crystal	space group	system	functional	calculated band gap [eV]
Co1 Ni1 Zn1 Zr1	F222	(110)-plane biaxial strain: +3%	LDA	0.00
As4 Zr3	I-43d	under uniaxial strain of -2.4% in the [001] direction	LDA	0.00
Cs2 O4 U1	I4/mmm	-	r²SCAN+D4	2.06
Ta2Se3	P21/m	+3% biaxial strain in the (001) plane, other dimensions held	LAK	0.00
C18H10Cl2O2Se2	P-1	-	r²SCAN0	2.68
Al3 Co1 Hf1 Ni2 Zr2	Amm2	(001)-plane biaxial strain: -2%	optB88-vdW	0.00
Al2 B1 In1 N4	P2/m	-	r²SCAN0	3.28
Ti2GaC MAX phase	P63/mmc	-2.4% uniaxial strain along [0001]	MS-PBEl	0.00